r²SCAN+rVV10 gives orthorhombic intermetallic Ba2Bi3 (space group No. 71) an enthalpy of formation of -0.95 eV/atom.

DFT-HSE06 predicts that orthorhombic strontium metaniobate (space group No. 60) has an enthalpy of formation of -2.96 eV/atom.